Calculated properties

tetragonal Fe5Si2B in #140, (100) slab, Fe termination above Si
functional: r²SCAN
surface energy: 2.4 J/m2

Ba2Zn in I4/mmm, (101) surface, ending in half a plane of Zn over Ba
functional: r2SCAN+rVV10
surface energy: 0.6 J/m2

columbite CoNb2O6, (010) slab, 6 O termination above Co
functional: r2SCAN+U
surface energy: 1.0 J/m2

zircon-type TmPO4, (110) slab, 2 O termination above TmP
functional: r²SCAN
surface energy: 1.1 J/m2

Y3SiS2 in Immm, (001) surface, ending in YS over YSi
functional: r²SCAN
surface energy: 1.1 J/m2

cubic Cd3BeSe4 in #215, (100) slab, a half-occupied layer of Cd termination above 2 Se
functional: r2SCAN+rVV10
surface energy: 0.7 J/m2

orthorhombic RbH2PO2 in #62, (210) slab, H termination above O
functional: r²SCAN
surface energy: 0.1 J/m2

SrZnBi2 in I4/mmm, (103) surface, ending in half a plane of Bi over Sr
functional: r2SCAN+rVV10
surface energy: 0.6 J/m2

Mo8O23 in P2/c, (001) surface, ending in half a plane of O over MoO, half a plane of O and 2 O
functional: r2SCAN+U
surface energy: 0.6 J/m2

ZnBeTe2 in Pmn21, (100) surface, ending in ZnBeTe2 over ZnBeTe2
functional: r2SCAN+rVV10
surface energy: 0.4 J/m2

tetragonal Ta5Ni4P4 in #87, (001) slab, Ta5Ni4P4 termination above Ta5Ni4P4
functional: r²SCAN
surface energy: 2.6 J/m2

tetragonal La3Nb2N6 in #139, (001) slab, N termination above La
functional: r²SCAN
surface energy: 1.1 J/m2

monoclinic Ba2La(CO3)3F in #11, (013) slab, F termination above 4 O
functional: r²SCAN
surface energy: 0.4 J/m2

trigonal La2CF2 in #164, (0001) slab, F termination above La
functional: r²SCAN
surface energy: 0.3 J/m2

monoclinic Ta2MoO6 in #12, (110) slab, O termination above O and Ta
functional: r²SCAN
surface energy: 1.1 J/m2

monoclinic InPO4·2H2O in #14, (001) slab, H (out of OH2) termination above OH (out of OH2), O, O, P, InOH, O2H, O2H, InOH, P, O, O and OH2
functional: r²SCAN
surface energy: 0.4 J/m2